orthorhombic Ag₂HgSnTe₂S₂ [Fmm2], (001) surface plane, terminated by half a plane of Ag over 2 S / r²SCAN+rVV10 / WF 5.25 eV
orthorhombic ordered TiGe₁.₅Si₀.₅ [Pmma], (001) surface plane, terminated by Ge over Ti, pattern: 2 of 2 that end so / r2SCAN / WF 4.21 eV
cubic Ba₂NiOsO₆ [Fm-3m], (111) surface plane, terminated by half a plane of Ni over BaO₃ / r2SCAN / WF 3.44 eV
Zn2NiO4 [Imma], (110) surface, ending in Zn over ZnNiO4 / r2SCAN / WF 5.29 eV
orthorhombic BaAg₂In₅ [Immm], (100) surface plane, terminated by BaAg₂In₅ over BaAg₂In₅ / r2SCAN / WF 3.85 eV
tetragonal Ti₂Ga₃ [P4/m], (121) surface plane, terminated by Ti₂Ga₃ over Ti₂Ga₃ / r2SCAN / WF 4.37 eV
monoclinic BaIr₂Si₉ [C2/c], (111) surface plane, terminated by BaSi over 4 Si / r2SCAN / WF 3.46 eV
orthorhombic Ta₃W [Immm], (001) surface plane, terminated by Ta over Ta / r2SCAN / WF 4.87 eV
trigonal Mg₂NbRh₃ [P-3m1], (0001) surface plane, terminated by Mg over Rh / r2SCAN / WF 3.57 eV
cubic Y₄Sb₃ [I-43d], (100) surface plane, terminated by half a plane of Sb over 2 Y / r²SCAN+rVV10 / WF 3.53 eV
L12 PdCu3 [Pm-3m], (110) surface, ending in half a plane of Cu over PdCu / r2SCAN / WF 4.68 eV
tetragonal Sr₂Au₃GaAl₄ [P-4m2], (001) surface plane, terminated by Al over AuGa / r2SCAN / WF 4.05 eV
monoclinic Ti₆C₅ [C2/m], (001) surface plane, terminated by half a plane of C over 3 Ti / r2SCAN / WF 4.97 eV
rhombohedral La₈Ge₃Se₅ [R-3m], (0001) surface plane, terminated by half a plane of Se over 4 La / r²SCAN+rVV10 / WF 4.05 eV
orthorhombic TiCoNiIr [Pmmm], (111) surface plane, terminated by TiCoNiIr over TiCoNiIr / r2SCAN / WF 4.83 eV
tetragonal Co₈Zn [I4/mmm], (100) surface plane, terminated by half a plane of Co₂Zn over 3 Co / r2SCAN / WF 4.56 eV